{"formula": "rhombohedral Lu2ScF9", "sg": "R-3, rhombohedral", "xc": "DFT (PBEsol)", "energy of formation [eV/atom]": -3.95}
{"formula": "monoclinic BaAgBiS3", "sg": "P21/m, monoclinic", "xc": "r2SCAN meta-GGA", "energy of formation [eV/atom]": -1.06}
{"formula": "trigonal MoNi2P2", "sg": "P-3m1, trigonal", "xc": "HSE06 hybrid DFT", "energy of formation [eV/atom]": -0.48}
{"formula": "BaLaCl5", "sg": "C2/c", "xc": "r2SCAN meta-GGA", "energy of formation [eV/atom]": -2.86}
{"formula": "YPd2AlGa2", "sg": "P-3m1", "xc": "optB88-vdW", "energy of formation [eV/atom]": -0.75}
{"formula": "cubic NbV4W", "sg": "F-43m, cubic", "xc": "HSE06 hybrid DFT", "energy of formation [eV/atom]": -0.14}
{"formula": "YNiC2", "sg": "Amm2", "xc": "PET-OMat-S (machine-learned potential)", "energy of formation [eV/atom]": -0.39}
{"formula": "orthorhombic Sn2OFBr", "sg": "Cmme, orthorhombic", "xc": "r2SCAN meta-GGA", "energy of formation [eV/atom]": -1.55}
{"formula": "monoclinic Sr2CdPbTe4", "sg": "P2/m, monoclinic", "xc": "r2SCAN meta-GGA", "energy of formation [eV/atom]": -1.19}
{"formula": "monoclinic HfSnS3Se", "sg": "Cm, monoclinic", "xc": "rVV10", "remark": "doubtful: it relaxed to a cell whose proportions differ from the given one's by over 8%", "energy of formation [eV/atom]": -1.03}
{"formula": "hexagonal LaAgO2", "sg": "P63/mmc, hexagonal", "xc": "DFT-LDA", "remark": "doubtful: it includes the strain energy of another functional's geometry", "energy of formation [eV/atom]": -2.42}
{"formula": "cubic HgAl2", "sg": "Fm-3m, cubic", "xc": "HSE06 hybrid DFT", "energy of formation [eV/atom]": 0.11}